1. pristine Rh(111), O atom (bonded to H and C, and to Rh of the surface; donating an H bond to O) of intact adsorbed hexafluoroacetylacetone (enol), coverage 1.01 per nm²: r2SCAN ΔSCF on r2SCAN+rVV10 geometries (remark: not checked against measurements) core-level O 1s binding-energy shift (relative to O bonded to H and C in gaseous Hhfac, after adding the adsorbate-free surface's work function) -2.98 eV, initial-state part of the O 1s shift (relative to O bonded to H and C in gaseous Hhfac, after adding the adsorbate-free surface's work function) -0.11 eV, final-state (screening) part of the O 1s shift (relative to O bonded to H and C in gaseous Hhfac, after adding the adsorbate-free surface's work function) -2.87 eV
2. low-density a-InGaZnO4 (ρ = 4.75 g/cm³), O atom (neighbours Ga at 1.91 Å (which has 4 O), Zn at 2.04 Å (4 O), In at 2.19 Å (5 O), In at 2.40 Å (4 O); 2.81 Å from the defect) at interstitial H (charge -1; as H on metal; nearest metals In at 1.8 Å, Ga at 2.7 Å, Zn at 2.8 Å, Ga at 3.1 Å and In at 3.3 Å): r2SCAN ΔSCF (remark: not checked against measurements; a learned potential made the glass; usually not the lowest form at this charge; without the cell's charged background, about 0.2 eV higher per unit of positive charge) core-level O 1s binding-energy shift (relative to its element's mean in the defect-free film) 0.12 eV
3. amorphous HfO2 between Ti3AlC(001) electrodes, O atom (bonded to 2 Hf at 2.00 to 2.05 Å and 1 Ti at 2.02 Å; 2.0 Å into the amorphous HfO2 from the electrode's outer plane) in a stack: PBEsol ΔSCF on r2SCAN geometries (remark: atoms' shifts narrowly missed their lab check; one small model of the interface; the stack's own moments are left out; the shift's zero is unsure by a few tenths of an eV) core-level O 1s binding-energy shift (relative to the mean line 3 to 5.5 Å from the metal in the amorphous HfO2) -0.51 eV, initial-state part of the O 1s shift (relative to the mean line 3 to 5.5 Å from the metal in the amorphous HfO2) -0.19 eV, final-state (screening) part of the O 1s shift (relative to the mean line 3 to 5.5 Å from the metal in the amorphous HfO2) -0.32 eV
4. amorphous In-Ga mixed oxide with a molar In-to-Ga ratio of 1:1, O atom (neighbours In at 2.14 Å (which has 6 O), In at 2.17 Å (6 O), In at 2.21 Å (5 O), In at 2.22 Å (5 O); 3.46 Å from the defect) at an O vacancy holding one H (charge +1; as H on metal; the missing O was bonded to 4 In; nearest metals In at 2.2 Å, In at 2.3 Å, In at 2.4 Å, In at 2.5 Å and In at 3.7 Å): HSE06 ΔSCF on r2SCAN geometries (remark: not checked against measurements; a learned potential made the glass; without the cell's charged background, about 0.2 eV higher per unit of positive charge) core-level O 1s binding-energy shift (relative to its element's mean in the defect-free film) 0.16 eV
5. SiO2(101) (α-cristobalite, single SiOH: 4.9 nm⁻²), O atom (in C4H11HfO3; bonded to C and Hf; one of 2 alike) of the adsorbed product of the step O-Hf(OEt)3* + H2O → O-Hf(OH)(OEt)2* + EtOH (earlier: Hf(OEt)4 monomer binds at O-H and loses OEt as EtOH), coverage 0.61 per nm²: HSE06 ΔSCF on r2SCAN+rVV10 geometries (remark: not checked against measurements; the product may have lower forms) core-level O 1s binding-energy shift (relative to O bonded to C and Hf in gaseous Hf(OEt)4) 0.45 eV
6. MgO (Fm-3m), Cl on O's site, charge +1, atom: O with 6 Mg at 1.94 to 2.13 Å, 4.3 Å from the defect: PBEsol ΔSCF on r2SCAN geometries (remark: such values missed their lab check) core-level O 1s binding-energy shift (relative to the perfect crystal) 0.52 eV
7. amorphous In-Ga-Zn oxide (In:Ga:Zn = 2:2:1), O atom (neighbours Ga at 1.85 Å (which has 4 O), Ga at 1.87 Å (4 O), In at 2.05 Å (5 O)), defect-free, quenched sample 8: LAK ΔSCF on r2SCAN geometries (remark: not checked against measurements; a learned potential made the glass) core-level O 1s binding-energy shift (relative to its element's mean in the defect-free film) 0.51 eV
8. orthorhombic-phase Hf0.5Zr0.5O2 layer contacted on both sides by tungsten (001), O atom (bonded to 2 Zr at 2.11 to 2.25 Å and 2 Hf at 2.21 to 2.34 Å; 4.3 Å into the orthorhombic Hf0.5Zr0.5O2 from the electrode's outer plane that the polarization points away from) in a stack: LAK ΔSCF on r2SCAN geometries (remark: atoms' shifts narrowly missed their lab check; one small model of the interface; the shift's zero is unsure by a few tenths of an eV) core-level O 1s binding-energy shift (relative to the mean line 3 to 5.5 Å from the metal in the orthorhombic Hf0.5Zr0.5O2) 0.04 eV
9. non-crystalline In–Ga–Zn oxide with [In]:[Ga]:[Zn] = 2:1:1, O atom (neighbours Ga at 1.92 Å (which has 6 O), In at 2.01 Å (5 O), In at 2.06 Å (4 O); 3.33 Å from the defect) at an O vacancy holding one H (charge -1; as H on metal; the missing O was bonded to 3 In and 1 Zn; nearest metals Zn at 1.9 Å, In at 2.2 Å, In at 2.2 Å, In at 2.8 Å and Zn at 3.5 Å): LAK ΔSCF on r2SCAN geometries (remark: not checked against measurements; a learned potential made the glass; it may ionize in a larger cell; metals trap two of the electrons, and in HSE06 such forms are almost never as stable as charge +1; without the cell's charged background, about 0.2 eV higher per unit of positive charge) core-level O 1s binding-energy shift (relative to its element's mean in the defect-free film) -0.12 eV
10. amorphous In-Ga-Zn oxide (In:Ga:Zn = 1:1:4), O atom (neighbours Zn at 1.94 Å (which has 4 O), Zn at 2.07 Å (4 O), Zn at 2.10 Å (4 O), In at 2.18 Å (4 O); 1.91 Å from the defect) at an O vacancy holding one H (charge -1; as H on metal; the missing O was bonded to 4 Zn; nearest metals Zn at 1.9 Å, Zn at 2.1 Å, Zn at 2.1 Å, Zn at 2.8 Å and Zn at 3.0 Å): r2SCAN ΔSCF (remark: not checked against measurements; a learned potential made the glass; it may ionize in a larger cell; metals trap two of the electrons, and in HSE06 such forms are almost never as stable as charge +1; without the cell's charged background, about 0.2 eV higher per unit of positive charge) core-level O 1s binding-energy shift (relative to its element's mean in the defect-free film) -0.89 eV
11. amorphous InGaZnO4 capped with amorphous HfO2, O atom (bonded to 1 Ga at 1.97 Å and 2 In at 2.12 to 2.17 Å; 2.0 Å into the amorphous InGaZnO4 from the interface) in a stack: r2SCAN ΔSCF on HSE06 geometries (remark: atoms' shifts narrowly missed their lab check; one small model of the interface) core-level O 1s binding-energy shift (relative to the mean line inside the amorphous InGaZnO4) -0.08 eV
12. non-crystalline In–Ga–Zn oxide with [In]:[Ga]:[Zn] = 4:1:1, hydroxyl's O at an O vacancy holding two H (charge +2): HSE06 ΔSCF on r2SCAN geometries (remark: a learned potential made the glass; without the cell's charged background, about 0.2 eV higher per unit of positive charge; some sites include a lasting rearrangement of the glass) core-level O 1s binding-energy shift (relative to its element's mean in the defect-free film, mean over 4 sites) 1.43 eV, core-level O 1s binding-energy shift (relative to its element's mean in the defect-free film, lowest of 4 sites) 1.24 eV, core-level O 1s binding-energy shift (relative to its element's mean in the defect-free film, highest of 4 sites) 1.80 eV
13. m-HfO2(001) between two TaN(001) contacts, added O atom (bonded to 5 Ta at 2.11 to 2.54 Å; in the electrode's outer plane) at O on N's site (in the electrode's outer plane) in a stack: LAK ΔSCF on r2SCAN geometries (remark: atoms' shifts narrowly missed their lab check; one small model of the interface; the stack has a lower, rebuilt form; the shift's zero is unsure by a few tenths of an eV) core-level O 1s binding-energy shift (relative to the mean line 3 to 5.5 Å from the metal in the monoclinic HfO2(001) without the defect) -0.03 eV
14. amorphous Ga2O3, O atom (of a hydroxyl; neighbours Ga at 1.96 Å (which has 5 O), Ga at 2.12 Å (4 O); H at 0.967 Å; 0.97 Å from the defect) at interstitial H (charge -1; as a hydroxyl; nearest metals Ga at 2.4 Å, Ga at 2.7 Å, Ga at 3.6 Å, Ga at 3.7 Å and Ga at 3.7 Å): LAK ΔSCF on r2SCAN geometries (remark: a learned potential made the glass; metals trap two of the electrons, and in HSE06 such forms are almost never as stable as charge +1; without the cell's charged background, about 0.2 eV higher per unit of positive charge) core-level O 1s binding-energy shift (relative to its element's mean in the defect-free film) 0.18 eV
15. amorphous In-Ga oxide (In:Ga = 3:1), O atom (neighbours Ga at 1.84 Å (which has 4 O), In at 2.09 Å (6 O), In at 2.13 Å (5 O); 2.52 Å from the defect) at an O vacancy holding one H (charge +1; as H on metal; the missing O was bonded to 1 In and 2 Ga; nearest metals Ga at 1.7 Å, In at 2.2 Å, Ga at 2.4 Å, Ga at 2.7 Å and Ga at 3.5 Å): r2SCAN ΔSCF (remark: not checked against measurements; a learned potential made the glass; without the cell's charged background, about 0.2 eV higher per unit of positive charge) core-level O 1s binding-energy shift (relative to its element's mean in the defect-free film) -0.53 eV
16. bixbyite indium(III) oxide (#206), Bi dopant on an In site (Bi_In), charge +2, on the In site with 6 O at 2.18 Å, atom: O with 1 Bi at 2.12 Å and 3 In at 2.20 to 2.30 Å, 2.1 Å from the defect: PBEsol ΔSCF on r2SCAN geometries (remark: such values missed their lab check) core-level O 1s binding-energy shift (relative to the perfect crystal) 1.17 eV
17. non-crystalline In–Ga–Zn oxide with [In]:[Ga]:[Zn] = 1:2:1, O atom (neighbours Ga at 1.82 Å (which has 4 O), Ga at 2.02 Å (4 O), In at 2.12 Å (5 O); 2.57 Å from the defect) at interstitial H (charge -1; as H on metal; nearest metals Ga at 1.6 Å, Ga at 2.4 Å, Ga at 2.7 Å, Ga at 2.8 Å and Zn at 3.4 Å): r2SCAN ΔSCF (remark: not checked against measurements; a learned potential made the glass; usually not the lowest form at this charge; without the cell's charged background, about 0.2 eV higher per unit of positive charge) core-level O 1s binding-energy shift (relative to its element's mean in the defect-free film) -0.15 eV
18. Si(100)-(2×1), with one H on each dimer atom, O atom (in CH3O2; bonded to C, and to Si of the surface) of reacted HCOOH (turned into CH3O2 (with H from the slab, on Si)), coverage 0.85 per nm²: HSE06 ΔSCF on r2SCAN+rVV10 geometries (remark: not checked against measurements; other products may be lower) core-level O 1s binding-energy shift (relative to O bonded to C in gaseous HCOOH) -2.44 eV
19. amorphous HfO2 on amorphous In2O3, O atom (bonded to 3 In at 2.05 to 2.16 Å; 2.5 Å from the defect's centre; 2.7 Å into the amorphous In2O3 from the interface) at an O vacancy with added NH (charge +2; 1.3 Å into the amorphous In2O3 from the interface) in a stack: r2SCAN ΔSCF on HSE06 geometries (remark: atoms' shifts narrowly missed their lab check; one small model of the interface; includes a wider rearrangement of the stack) core-level O 1s binding-energy shift (relative to the same atom without the defect) 0.02 eV
20. amorphous Al2O3 capped with amorphous HfO2, O atom (bonded to 1 Al at 1.76 Å and 3 Hf at 1.98 to 2.77 Å; 2.2 Å from the defect's centre; 0.3 Å into the amorphous HfO2 from the interface) at an O vacancy (charge 0; 0.5 Å into the amorphous Al2O3 from the interface) in a stack: r2SCAN ΔSCF on HSE06 geometries (remark: atoms' shifts narrowly missed their lab check; one small model of the interface) core-level O 1s binding-energy shift (relative to the same atom without the defect) -0.01 eV
21. amorphous In-Zn mixed oxide with a molar In-to-Zn ratio of 1:1, O atom (neighbours Zn at 1.93 Å (which has 4 O), Zn at 1.99 Å (4 O), In at 2.10 Å (6 O), In at 2.24 Å (6 O)), defect-free, quenched sample 4: LAK ΔSCF on r2SCAN geometries (remark: not checked against measurements; a learned potential made the glass) core-level O 1s binding-energy shift (relative to its element's mean in the defect-free film) 0.46 eV
22. m-zirconium dioxide, O self-interstitial (O_i), charge 0, on the O site with 3 Zr at 2.05 to 2.16 Å, atom: O with 1 O at 1.48 Å and 3 Zr at 2.20 to 2.39 Å, part of the defect: r2SCAN ΔSCF (remark: such values missed their lab check) core-level O 1s binding-energy shift (relative to the mean over O's sites in the perfect crystal) 2.34 eV, initial-state part of the O 1s shift (relative to the mean over O's sites in the perfect crystal) 2.29 eV, final-state (screening) part of the O 1s shift (relative to the mean over O's sites in the perfect crystal) 0.05 eV
23. SiO2 on polar GaN surfaces, O atom (bonded to 1 H at 0.97 Å and 2 Si at 1.78 Å; 1.9 Å from the defect's centre; 2.8 Å into the amorphous SiO2 from the interface at the Ga face (0001) of GaN) at a Ga dangling bond (backed by three N) with added H (charge +2; 1.1 Å into the amorphous SiO2 from the interface at the Ga face (0001) of GaN) in a stack: r2SCAN ΔSCF on HSE06 geometries (remark: atoms' shifts narrowly missed their lab check; one small model of the interface; the passivant doesn't stay bonded at the defect; a bond of the stack has broken; the defect has rebonded away from its first site) core-level O 1s binding-energy shift (relative to the same atom without the defect) 4.45 eV
24. amorphous SiO2 capped with amorphous HfO2, O atom (bonded to 1 H at 0.96 Å, 1 Si at 1.67 Å and 1 Hf at 2.23 Å; bonded to the added H; 1.6 Å into the amorphous SiO2 from the interface) at interstitial H (charge +1; 2.1 Å into the amorphous SiO2 from the interface) in a stack: HSE06 ΔSCF (remark: atoms' shifts narrowly missed their lab check; one small model of the interface; includes this model's interface dipole; not converged with the cell's size) core-level O 1s binding-energy shift (relative to the mean line inside the amorphous HfO2 without the defect) 3.67 eV
25. non-crystalline In–Ga–Zn oxide with [In]:[Ga]:[Zn] = 5:1:6, O atom (neighbours Ga at 1.86 Å (which has 4 O), In at 2.12 Å (5 O), In at 2.28 Å (6 O), In at 2.47 Å (5 O); 2.33 Å from the defect) at interstitial H (charge -1; as H on metal; nearest metals In at 1.9 Å, Zn at 1.9 Å, Zn at 2.4 Å, In at 2.5 Å and Ga at 3.2 Å): HSE06 ΔSCF on r2SCAN geometries (remark: not checked against measurements; a learned potential made the glass; usually not the lowest form at this charge; without the cell's charged background, about 0.2 eV higher per unit of positive charge) core-level O 1s binding-energy shift (relative to its element's mean in the defect-free film) 0.19 eV
26. amorphous In-Ga-Zn oxide (In:Ga:Zn = 1:1:2), O atom (of a hydroxyl; neighbours Ga at 1.88 Å (which has 4 O), Zn at 1.99 Å (3 O); H at 0.983 Å; 0.98 Å from the defect) at an O vacancy holding two H (charge +2; as one H on metal and a hydroxyl; the missing O was bonded to 2 In and 2 Zn; nearest metals Zn at 1.8 Å, In at 2.1 Å, In at 2.4 Å, Zn at 3.0 Å and Ga at 3.4 Å): LAK ΔSCF on r2SCAN geometries (remark: a learned potential made the glass; without the cell's charged background, about 0.2 eV higher per unit of positive charge) core-level O 1s binding-energy shift (relative to its element's mean in the defect-free film) 1.60 eV
27. clean TiN(100) slab, O atom (in OH; bonded to H, and to Ti of the surface; donating an H bond to O) of reacted MeSO3H (split into CH3O2S (on Ti) and OH (on Ti)), coverage 0.86 per nm²: RPBE ΔSCF on r2SCAN+rVV10 geometries (remark: not checked against measurements; other products may be lower) core-level O 1s binding-energy shift (relative to O bonded to H and S in gaseous MeSO3H, after adding the adsorbate-free surface's work function) -6.70 eV
28. 4H-SiC (P63mc), O on C's site, 4H polytype, charge 0, on the C site with 4 Si at 1.89 Å, atom: O with 2 Si at 1.68 Å, part of the defect: r2SCAN ΔSCF (remark: such values missed their lab check) core-level O 1s binding-energy shift (relative to O on C's site at charge +2) -2.73 eV, initial-state part of the O 1s shift (relative to O on C's site at charge +2) -3.20 eV, final-state (screening) part of the O 1s shift (relative to O on C's site at charge +2) 0.47 eV
29. non-crystalline Al2O3 on (001)-oriented SnO, O atom (bonded to 4 Al at 1.81 to 2.03 Å; 3.6 Å into the amorphous Al2O3 from the interface) in a stack: PBEsol ΔSCF on HSE06+D3(BJ) geometries (remark: atoms' shifts narrowly missed their lab check; one small model of the interface; includes this model's interface dipole) core-level O 1s binding-energy shift (relative to the mean line inside the SnO) 2.23 eV, initial-state part of the O 1s shift (relative to the mean line inside the SnO) 0.43 eV, final-state (screening) part of the O 1s shift (relative to the mean line inside the SnO) 1.80 eV
30. SiO2 on Si(110), O atom (bonded to 2 Si at 1.66 to 1.68 Å with an angle of 120°; 1.5 Å from the defect's centre; 0.3 Å into the Si from the interface) at a Si vacancy (charge 0; 1.0 Å into the Si from the interface) in a stack: HSE06 ΔSCF (remark: atoms' shifts narrowly missed their lab check; one small model of the interface; atoms move off their sites; includes this model's interface dipole) core-level O 1s binding-energy shift (relative to the mean line inside the amorphous SiO2 without the defect) -0.86 eV
31. amorphous InGaZnO4 capped with amorphous SiO2, O atom (bonded to 1 H at 0.98 Å, 1 Ga at 1.86 Å and 1 In at 2.10 Å; bonded to the added H; 1.3 Å into the amorphous InGaZnO4 from the interface) at an O vacancy with added 2 H (charge +4; 0.8 Å into the amorphous SiO2 from the interface) in a stack: HSE06 ΔSCF (remark: atoms' shifts narrowly missed their lab check; one small model of the interface; includes a wider rearrangement of the stack; the passivant doesn't stay bonded at the defect) core-level O 1s binding-energy shift (relative to the mean line inside the amorphous InGaZnO4 without the defect) 2.58 eV
32. bare NiAl(110), O atom (in C5MoO5; bonded to C; one of 5 alike) of reacted Mo(CO)6 (split into C5MoO5 (on Al and Ni) and CO (on Ni)), coverage 1.08 per nm²: RPBE ΔSCF on r2SCAN+rVV10 geometries (remark: not checked against measurements; other products may be lower) core-level O 1s binding-energy shift (relative to O bonded to C in gaseous hexacarbonylmolybdenum, after adding the adsorbate-free surface's work function) -2.54 eV